## Al₂NiW (Fm3̄m, #225)
MACE-MPA-0 (machine-learned potential) results
remark: without LO-TO splitting
highest optical phonon frequency at Γ: 322 1/cm